formula, space group, case, theory, remark, result, expt.
hexagonal FeTe, P6_3/mmc, -, PBEsol, -, density of states within about 0.4 eV of the Fermi energy 0.938 states/eV per atom; spin polarization near the Fermi level -29.43 %, -
CoCu5, P-3m1, "Pd substituting for Cu (site 1 of 3), 20% Pd", LDA, -, density of states within about 0.4 eV of the Fermi energy 0.643 states/eV per atom; spin polarization near the Fermi level -43.84 %; total spin magnetic moment of the cell 1.707 Bohr magnetons; largest single-site spin moment (m_max) 1.559 Bohr magnetons, -
NiAl2, P-3m1, -, LDA, -, density of states within about 0.4 eV of the Fermi energy 0.437 states/eV per atom, -
W2TaN3, P-6m2, -, PBEsol, -, density of states within about 0.4 eV of the Fermi energy 0.460 states/eV per atom, -
Zr4C3N, R-3m, "B substituting for N, 1 in 4", PBE, -, density of states within about 0.4 eV of the Fermi energy 0.169 states/eV per atom, -
TaHfS2Te2, -, "neutral Te vacancy in a sheet, simulation box of 36 atoms", PBE, doubtful, density of states within about 0.4 eV of the Fermi energy 0.416 states/eV per atom, -
A15 Nb3Ge, Pm-3n, -, AM05, doubtful, density of states within about 0.4 eV of the Fermi energy 1.048 states/eV per atom, -
CuSrP, P6_3/mmc, "neutral Cu vacancy, simulation box of 24 atoms", PBE, doubtful, density of states within about 0.4 eV of the Fermi energy 0.170 states/eV per atom, -
Nb3ZrC2N2, P3m1, -, PBEsol, -, density of states within about 0.4 eV of the Fermi energy 0.365 states/eV per atom, -
HfTi3N4, R-3m, "neutral Ti vacancy (site 2 of 2), 32-atom cell", PBE, -, density of states within about 0.4 eV of the Fermi energy 0.344 states/eV per atom, -
AlPt5P, P4/mmm, "neutral Pt-on-Al antisite defect, simulation box of 28 atoms", PBEsol, -, density of states within about 0.4 eV of the Fermi energy 0.421 states/eV per atom, -
D024 Pd3Th, -, "neutral H at an interstitial site, simulation box of 32 atoms", r2SCAN, -, density of states within about 0.4 eV of the Fermi energy 0.212 states/eV per atom, -
CsSrGa4H4, P2/m, -, AM05, -, density of states within about 0.4 eV of the Fermi energy 0.177 states/eV per atom, -
MnP-type NiSi, -, "Ga substitutional on Si, 1 out of 16", PBEsol, -, density of states within about 0.4 eV of the Fermi energy 0.263 states/eV per atom, -
VPt2Si3, Pmc21, "neutral Pt vacancy (next to 2 Pt, 5 Si and 3 V), 24-atom cell", PBE, -, density of states within about 0.4 eV of the Fermi energy 0.376 states/eV per atom, -
Ni2Fe3, P4/mmm, -, LDA, -, density of states within about 0.4 eV of the Fermi energy 1.026 states/eV per atom; spin polarization near the Fermi level -17.08 %; largest single-site spin moment (m_max) 2.518 Bohr magnetons, "Fe0.6Ni0.4 (alloy, Fm-3m): ordered moment 2.44 μB (polycrystal, for Fe, 298 K, disordered, neutron scattering)"